## rhombohedral Al5B2P2As5 (space group R3m), +1% biaxial strain in the (0001) plane
HSE06 results
theoretical band gap: 1.06 eV